DFT results

formula	space group	case	functional	remark	result	experimental value
Sc3GaAlN5	Cm	-	HSE03	-	calculated direct band gap 2.362 eV	-
Sc2Ta2Al3	P6/mmm, No. 191	-	PBEsol	-	unit cell dimension a 5.230 Å; c-axis length 5.265 Å; calculated density 7.094 g/cm^3; average nearest-neighbor distance 2.703 Å; minimum first-shell distance around Ta 2.517 Å; longest Ta bond length in the first coordination shell 3.271 Å	-
Sr2PtSeO6	C2/m	on the lattice of Sr2PtTeO6	PBEsol	without LO-TO splitting	ω_max(Γ) 630 cm-1	-
tungsten dioxide	P63/mmc, No. 194	-	r2SCAN+rVV10	-	calculated density 10.54 g/cm^3; average nearest-neighbor distance 2.033 Å; unit cell dimension a 2.810 Å; c-axis length 9.938 Å; mean distance d_avg of the 3 nearest atoms from the O site 2.033 Å	WO2 (P21/c): density 10.8 g/cm³
rutile stannic oxide	P42/mnm, No. 136	ε_biax = +2% in the (001) plane	PBE+D3	without LO-TO splitting	ω_max(Γ) 668 cm-1	unstrained SnO2 (rutile, P42/mnm): highest zone-centre phonon 776 cm⁻¹ (single crystal, B2g, Raman)
CoNi3Ag2Sn2	Pm, No. 6	-	PBEsol	-	cell volume per atom 14.3 Å³ per atom	-
FeMo2	P-3m1, No. 164	P-3m1 ordered phase, 67% dissimilar pairs	r2SCAN+rVV10	-	magnetization M 0.76 μ_B/atom	-
HfWTi2O8	Pmmm	-	PBEsol	doubtful	electronic density of states near the Fermi level (within about 0.4 eV) 0.437 states/eV per atom	-
HfZr3TiN5	Cm, No. 8	-	PBEsol	-	unit cell dimension a 10.50 Å; lattice constant b 3.173 Å; c-axis length 7.765 Å; calculated density 8.409 g/cm^3; average nearest-neighbor distance 2.206 Å; cell angle beta (conventional cell) 119.5 degrees	-
La2MnAlO6	P4/mmm, No. 123	under an applied pressure of 10 GPa	PBE	doubtful	magnetization M 0.35 μ_B/atom	-
WMoSe2Te2	P-6m2	-	PBE+D3(BJ)	-	unit cell dimension a 3.382 Å; c-axis length 13.19 Å; calculated density 8.808 g/cm^3; average nearest-neighbor distance 2.626 Å	-
4H-silicon carbide	-	+3% strain along the [0001] axis, no transverse cell relaxation	PBE	-	hole eff. mass (directional harmonic avg.) 0.673 m₀; strain energy per atom 14.93 meV atom⁻¹; uniaxial stress (+ tensile, − compressive) 14.81 GPa	unstrained SiC (4H, P63mc): hole mass 1 m_e (300 K)